Calculated properties

LDA predicts that GeSiC2 in R3m (at 10 GPa) (remark: doubtful: the gap is so narrow that the bands may be crossed or inverted) has a computed band gap of 0.1 eV.
r²SCAN+D3(BJ) gives BiPO4 in Cmcm a computed smallest direct gap of 4.682 eV.
PET-MAD-S 1.6 (machine-learned potential) predicts that Ba2N2Br in C2/c has a formation energy of -1.4 eV per atom.
r2SCAN gives CsKBe2Br6 in Cm a mean electron effective mass of 0.39 electron masses.
SOGGA gives Sr2NH in R3m a volume of 19 Å³ per atom.
HISS predicts that ZrTiSe6 in Pm has a computed band gap of 1.0 eV.
HSE06+BSE predicts that CsK2InCl6 in R3 has a binding energy of the lowest direct exciton of 1.993 eV, an energy of the lowest bright exciton of 3.776 eV and a refractive index at 589 nm with excitons of 1.728.
rVV10 gives TiMo2S5Se in P3m1 a formation energy of -1.0 eV per atom.